DFT results

Task: estimate the DFT (PBEsol) result for the Al1 Ga1 Ti2 (110) surface (Pmmm) (4.6 Å thick film) (remark: doubtful: it includes the strain energy of another functional's geometry).
Answer: surface energy 1.88 J/m²

Task: estimate the DFT-LDA result for the CsCl-type AlFe (110) surface (4.0 Å thick film) (remark: doubtful: it includes the strain energy of another functional's geometry).
Answer: surface energy 2.37 J/m²

Q: What does r²SCAN+D3(BJ) give for the (001) surface of CaBi2 (Cmcm) (9.0 Å film) (remark: doubtful: it includes the strain energy of another functional's geometry)?
A: The surface energy is 0.66 J/m².

Q: What does LAK give for the Cd3 S1 Se1 Te1 (100) surface (Imm2) (8.9 Å thick film) (remark: doubtful: it includes the strain energy of another functional's geometry)?
A: The surface energy is 0.36 J/m².

Task: estimate the DFT (PBEsol) result for the B2 nickel monoaluminide (110) surface (10.1 Å thick film).
Answer: surface energy 1.81 J/m²

Q: What does PW91 give for the Pt2 Si3 (0001) surface (P6<sub>3</sub>/mmc) (18.0 Å thick film) (remark: doubtful: it includes the strain energy of another functional's geometry)?
A: The surface energy is 1.10 J/m².

Task: estimate the DFT-LDA result for the (001) surface of Hf2N2O (C2/c) (7.2 Å film) (remark: doubtful: it includes the strain energy of another functional's geometry).
Answer: surface energy 1.38 J/m²

Q: What does PW91 give for the C49 titanium disilicide (001) surface (5.3 Å thick film) (remark: doubtful: it includes the strain energy of another functional's geometry)?
A: The surface energy is 1.64 J/m².

Task: estimate the DFT (PBEsol) result for the tetragonal zirconium oxide (100) surface (3.6 Å thick film).
Answer: surface energy 0.94 J/m²
As measured, ZrO2 (tetragonal, P42/nmc) has a mean surface energy of 0.9 J/m² (nanostructure, surface enthalpy, nanocrystalline samples, area from XRD crystallite size, oxide melt solution calorimetry).

Q: What does PET-MAD-S 1.6 (machine-learned potential) give for the Al5 As4 P1 (11-20) surface (R3m) (6.0 Å thick film)?
A: The surface energy is 0.90 J/m².

Task: estimate the DFT (PBEsol) result for the Al5 As3 P2 (100) surface (Imm2) (4.0 Å thick film).
Answer: surface energy 0.72 J/m²

Q: What does rev-vdW-DF2 give for the (100) surface of Zr2Au (I4/mmm) (9.9 Å film) (remark: doubtful: it includes the strain energy of another functional's geometry)?
A: The surface energy is 1.97 J/m².